First-principles data

compound, theory, remark, refractive index at a wavelength of 633 nm
indium germanium tin gallium oxide glass (In0.52Ge0.27Sn0.13Ga0.08O1.7), r2SCAN with HSE06's shift, a learned potential made the glass, 2.006
tin gallium indium zinc oxide glass (Sn0.54Ga0.22In0.15Zn0.09O1.725), r2SCAN with HSE06's shift, a learned potential made the glass, 2.058
ITZO glass (In:Zn:Sn = 43:39:18), r2SCAN with HSE06's shift, a learned potential made the glass, 2.114
amorphous Al40Ga38In22 oxide, r2SCAN with HSE06's shift, a learned potential made the glass, 1.851
In-Zn-Si-O glass (cation ratio In:Zn:Si = 82:13:5), r2SCAN with HSE06's shift, a learned potential made the glass, 2.108
Si27.9La8.8O51.9N11.4 glass, r2SCAN with HSE06's shift, a learned potential made the glass, 1.741
amorphous Zn44Sn37In19 oxide, r2SCAN with HSE06's shift, a learned potential made the glass, 2.101
amorphous Si47N26C16B11 at 2.835 g/cm³, r2SCAN with HSE06's shift, a learned potential made the glass; this method failed a lab check: refractive index, 3.051